Calculated properties

We ran r2SCAN+rVV10 with HSE06 band edges on substitutional N on the Te site (N_Te) in Be1 Cd3 Te4 (I-42m, #121) and found that its (0/-) charge transition level above the VBM is 0.06 eV and its (0/-) charge transition level below the CBM is 2.01 eV.